Computed values

## cubic BAs (F-43m), at 6 GPa
DFT-PBEsol results
bulk modulus K: 165 GPa
observed: BAs (cubic, F-43m) at ambient pressure: bulk modulus 148 GPa

## alpha-Zr (P63/mmc)
PET-OMAD-S (machine-learned potential) results
bulk modulus K: 88 GPa
observed: bulk modulus 91 GPa (hexagonal)